Calculated properties

We ran revPBE on TaAsCl (space group R3m) and found that its electronic DOS in a window of about ±0.2 eV centered on the Fermi energy is 0.509 states/eV per atom and its mean Fermi speed is 3.806 10⁵ m/s.
When the Be2CaGe2(1 0 0) surface (space group P4/nmm) (5.9 Å thick layer) is calculated with RPBE+D3 (remark: doubtful), the electronic DOS in a window of about ±0.2 eV centered on the Fermi energy is 0.452 states/eV per atom.
When the (001) surface of MnP-type PdGe (space group Pnma) (6.3 Å film) is calculated with rev-vdW-DF2, the electronic DOS in a window of about ±0.2 eV centered on the Fermi energy is 0.518 states/eV per atom.
We ran DFT (PBEsol) on the rutile RuO2(1 0 0) surface (6.7 Å thick layer) and found that its electronic DOS in a window of about ±0.2 eV centered on the Fermi energy is 0.710 states/eV per atom.
When Al2NiNb (space group I-4m2) is calculated with DFT (LDA), the electronic DOS in a window of about ±0.2 eV centered on the Fermi energy is 0.870 states/eV per atom and the mean Fermi speed is 2.983 10⁵ m/s.
When the (100) surface of Hf4N3 (space group I4/mmm) (4.5 Å film) is calculated with DFT (PBEsol), the electronic DOS in a window of about ±0.2 eV centered on the Fermi energy is 0.466 states/eV per atom.
When the (0001) surface of NaBi3 (space group P63/mmc) (11.2 Å film) is calculated with PBE+D3(BJ), the electronic DOS in a window of about ±0.2 eV centered on the Fermi energy is 0.653 states/eV per atom.
When the (11-20) surface of Ge3C (space group R3m) (7.2 Å film) is calculated with DFT (PBEsol), the electronic DOS in a window of about ±0.2 eV centered on the Fermi energy is 0.245 states/eV per atom.
We ran DFT (PBE) on the PdFeZrSi2(1 0 0) surface (space group I-4m2) (7.7 Å thick layer) (remark: doubtful) and found that its electronic DOS in a window of about ±0.2 eV centered on the Fermi energy is 0.867 states/eV per atom.
When the hexagonal close-packed Y(11-20) surface (9.0 Å thick layer) is calculated with DFT (PBEsol), the electronic DOS in a window of about ±0.2 eV centered on the Fermi energy is 1.950 states/eV per atom.
When a (110) slab of LaSe (≈8 Å thick, La → Pb substitution at the outermost La sites) is calculated with WC, the electronic DOS in a window of about ±0.2 eV centered on the Fermi energy is 0.542 states/eV per atom.
When the MoWN2(1 0 0) surface (space group Imm2) (8.6 Å thick layer) is calculated with DFT (r2SCAN), the electronic DOS in a window of about ±0.2 eV centered on the Fermi energy is 0.508 states/eV per atom.
We ran DFT (PBEsol) on the GaPt2Sb(1 0 0) surface (space group Pmn21) (3.8 Å thick layer) and found that its electronic DOS in a window of about ±0.2 eV centered on the Fermi energy is 0.619 states/eV per atom.
We ran vdW-DF-cx on the Al4Ni3(0 0 1) surface (space group C2/m) (9.1 Å thick layer) (remark: doubtful) and found that its electronic DOS in a window of about ±0.2 eV centered on the Fermi energy is 0.527 states/eV per atom.
We ran PBE+SOC on the (001) surface of Pd (space group Fm-3m) (9.8 Å film) and found that its electronic DOS in a window of about ±0.2 eV centered on the Fermi energy is 2.054 states/eV per atom.
We ran r2SCAN+rVV10 on the InNiTh(10-10) surface (space group P-62m) (6.3 Å thick layer) and found that its electronic DOS in a window of about ±0.2 eV centered on the Fermi energy is 1.077 states/eV per atom.